Calculated properties

Formula, Symmetry, Case, Theory, Remark, Result
α-cristobalite SiO₂(101) surface with 4.9 single silanol groups per nm², -, "band of the bend of OH bonded to Hf (the higher in wavenumber of 2 such; one mode per cell) at the reacting site after the step O-Hf(NEtMe)(OH)2* + H2O → O-Hf(OH)3* + HNEtMe (earlier: Hf(NEtMe)4 binds at O-H and loses NEtMe as HNEtMe, then H2O replaces the grafted group's NEtMe with OH, releasing HNEtMe (twice)), 1.6 nm² cell", GGA-PBEsol, "such values missed their lab check in r2SCAN+rVV10; the product may have lower forms; less sure, as it couples to atoms that were held", harmonic wavenumber 748 cm-1
cubic yttrium(III) oxide, Ia-3, "Hᵢ-N_O, charge 0, C1 symmetry, local vibrational mode: the 3rd highest of 3, a bend or wag of H across its bond to N", PBEsol at r2SCAN's lattice, -, harmonic wavenumber 700 cm-1
GaN (gallium(III) nitride), -, "P_N-As_N, charge 0, C1 symmetry, local vibrational mode: the 3rd highest of 3, mainly a stretch of Ga-P, in a phonon gap", RPBE at r2SCAN's lattice, "its lab check passed, but had no case like this", harmonic wavenumber 467 cm-1
Mo(110) (clean), -, "band of the Al-C stretch of CH3 bonded to Al (mixed with the rock of CH3 bonded to Al; one mode per cell) at the reacting site after the step AlMe2(OiPr) → AlMe(OiPr)* + Me*, 1.1 nm² cell", rev-vdW-DF2, such values missed their lab check in r2SCAN+rVV10; the product may have lower forms, harmonic wavenumber 622 cm-1
zinc-blende GaP, F-43m, "N on P's site next to interstitial H, charge 0, C3v symmetry, local vibrational mode: the highest of 4, mainly a stretch of N-H", PBEsol at r2SCAN's lattice, -, "harmonic wavenumber (64-site cell, one k-point) 2794 cm-1"
hydroxylated m-HfO₂(-111) with 2.3 terminal and 2.3 bridging OH groups per nm², -, "band of the symmetric Mo-O stretch of O bonded to Hf and Mo (one mode per cell) at the reacting site before the step O-H* + O-MoO2Cl* → (O)2MoO2* + HCl (earlier: MoO2Cl2 binds at O-H and loses Cl as HCl), 1.3 nm² cell", rev-vdW-DF2, "such values missed their lab check in r2SCAN+rVV10; other bonds also changed, which the equation doesn't show", harmonic wavenumber 850 cm-1
a-InGaZnO₄ terminated by OH at an areal density of 6.9 nm⁻², -, "band of the bend of CH bonded to two C and O (mixed with the umbrella of CH3 bonded to C; 2 modes per cell) at the reacting site before the step O-AlMe(OiPr)* + H2O → O-Al(OH)(OiPr)* + CH4 (earlier: AlMe2(OiPr) monomer binds at O-H and loses Me as CH4), 1.2 nm² cell", GGA-PBEsol, "such values missed their lab check in r2SCAN+rVV10; one small patch, and a learned potential made the glass", harmonic wavenumber (intensity-weighted mean) 1310 cm-1
MgO (magnesia), -, "F_O-B_Mg, charge +2, Cs symmetry, local vibrational mode: the 2nd highest of 4", PBEsol at r2SCAN's lattice, "its lab check passed, but had no case like this", harmonic wavenumber 1135 cm-1
alpha-aluminium oxide, -, "Cuᵢ-C_O, charge 0, C1 symmetry, local vibrational mode: the 2nd highest of 2", HSE06 at r2SCAN's lattice, "its lab check passed, but had no case like this; may lie within the host's longitudinal optical band", harmonic wavenumber 894 cm-1
HfZrO₄ (HZO), Pc, "La_Hf-C_O, polar orthorhombic phase, Hf and Zr in alternate (001) planes, charge +1, at a 4-fold site of O, C1 symmetry, local vibrational mode: the only one", PBEsol at r2SCAN's lattice, "its lab check passed, but had no case like this", harmonic wavenumber 881 cm-1
bare Rh(111), -, "band of the C-H stretch of CH3 bonded to two Rh (the lower in wavenumber of 2 such; one mode per cell) at the reacting site after the step AlMe3 → AlMe2* + Me*, 1.0 nm² cell", rev-vdW-DF2, such values missed their lab check in r2SCAN+rVV10; the product may have lower forms, harmonic wavenumber 2279 cm-1
AlN (aluminum nitride), -, "Si_Al-Ca_Al, charge +1, C1 symmetry, local vibrational mode: the only one, mainly a stretch of N-Si", HSE06 at r2SCAN's lattice, may lie within the host's longitudinal optical band, harmonic wavenumber 925 cm-1
GaAs (gallium(III) arsenide), -, "Hᵢ-B_Ga, charge +1, Cs symmetry, local vibrational mode: the 2nd highest of 6, shared by the defect's B and H", PBEsol at r2SCAN's lattice, the structure may be metastable in r2SCAN, "harmonic wavenumber (64-site cell, one k-point) 583 cm-1"
(0001) face of beta-Si₃N₄ carrying 6.0 NH₂ sites and 6.0 NH sites per nm², -, "band of the umbrella of CH3 bonded to C (2 modes per cell) at the reacting site after the step Ru(dmbd)(CO)3 → Ru(dmbd)(CO)2* + CO (dmbd = 2,3-dimethylbutadiene), 1.5 nm² cell", rev-vdW-DF2, such values missed their lab check in r2SCAN+rVV10; the product may have lower forms, harmonic wavenumber (intensity-weighted mean) 1356 cm-1
4H-SiC, P63mc, "Mg on Si's site next to vanadium (V, which isn't a vacancy) on Si's site, 4H polytype, charge 0, Cs symmetry, local vibrational mode: the highest of 3, mostly of atoms other than the defect's Mg, in a phonon gap", RPBE at r2SCAN's lattice, "its lab check passed, but had no case like this", "harmonic wavenumber (96-site cell, one k-point) 674 cm-1"
Al(111) (clean), -, "band of the rock of CH3 bonded to Al (2 modes per cell) at the reacting site after the step SiMe3* → SiMe2* + Me* (earlier: SiMe3(NMe2) dissociates at its bond to NMe2), 1.1 nm² cell", r2SCAN+rVV10, such values missed their lab check in r2SCAN+rVV10; the product may have lower forms, harmonic wavenumber (intensity-weighted mean) 650 cm-1; harmonic wavenumber with D in place of H 511 cm-1